Calculated properties

We ran r²SCAN on r²SCAN+rVV10 geometries on the adsorbed product of the step AlEt3 → AlEt2* + Et* on bare TiN (100) substrate (coverage 0.86 per nm²) (remark: the product may have lower forms) and found that its work function Φ of the adsorbate/substrate system is 3.26 eV.
We ran r²SCAN on r²SCAN+rVV10 geometries on reacted SnCl4 (split into Cl2Sn (on Ta) and 2 × Cl (on Ta)) on bare, distorted (100) surface of cubic TaN (coverage 0.65 per nm²) (remark: the thin slab distorts; the surface is metastable, as it has a lower form; other products may be lower) and found that its work function Φ of the adsorbate/substrate system is 4.43 eV.
When intact adsorbed Ti(OiPr)4 on bare (010) surface of NiSi (space group Pnma, b < a and b < c) (coverage 0.44 per nm²) is calculated with r²SCAN on r²SCAN+rVV10 geometries (remark: the thin slab distorts; the surface is metastable, as it has a lower form; partly dissociated, with a bond stretched by over 18%), the work function Φ of the adsorbate/substrate system is 3.55 eV.
We ran r²SCAN on r²SCAN+rVV10 geometries on reacted SiH2(NEt2)2 (split into C8H20N2Si (on O and Ru) and 2 × H (on Ru)) on O-precovered Ru(0001) (0.25 ML, hcp sites, 2×2) (coverage 0.57 per nm²) (remark: other products may be lower) and found that its work function Φ of the adsorbate/substrate system is 4.36 eV.
We ran r²SCAN on r²SCAN+rVV10 geometries on intact adsorbed SO2 on bare Mo(110) slab (coverage 0.89 per nm²) (remark: at best metastable, as a reacted form is lower) and found that its work function Φ of the adsorbate/substrate system is 4.65 eV.
When the adsorbed product of the step SiCl4 → SiCl3* + Cl* on bare Rh(111) slab (coverage 1.01 per nm²) is calculated with r²SCAN on r²SCAN+rVV10 geometries (remark: the product may have lower forms), the work function Φ of the adsorbate/substrate system is 5.16 eV.
When reacted O3 (split into 3 × O (on Ta)) on bare Ta(110) slab (coverage 0.81 per nm²) is calculated with r²SCAN on r²SCAN+rVV10 geometries (remark: other products may be lower), the work function Φ of the adsorbate/substrate system is 4.72 eV.
When intact adsorbed BuSH on bare W(110) slab (coverage 0.88 per nm²) is calculated with r²SCAN on r²SCAN+rVV10 geometries (remark: at best metastable, as a reacted form is lower), the work function Φ of the adsorbate/substrate system is 3.89 eV.
When intact adsorbed iPrOH on bare Al(111) slab (coverage 0.91 per nm²) is calculated with r²SCAN on r²SCAN+rVV10 geometries, the work function Φ of the adsorbate/substrate system is 3.08 eV.